When a free-standing (100) film of 6 cation layers cut from β (C2/m) Ga2O3 (indexed on a 12.2 × 3.0 × 5.8 Å cell, 2×1 cell, bare, doped with 1 Mg for Ga and 1 interstitial H per 35 Å² cell, dopants in the second cation layer) is calculated with LDA on r2SCAN+rVV10 geometries (remark: not checked against measurements), the solution energy (taking up rock-salt MgO and H2O and giving off β-Ga2O3) is -0.212 eV per Mg and the Δ(E_vac,near − E_vac,far) on doping (faces near to and far from the dopants) is 0.12 eV.